First-principles data

We ran rev-vdW-DF2 on the OSiO/Rh(211) adsorption system and found that its shortest O–Rh bond length between adsorbate and surface is 2.13 Å, its shortest Si–Rh bond length between adsorbate and surface is 2.38 Å and its length of the longest O-Si bond within the adsorbed species is 1.66 Å.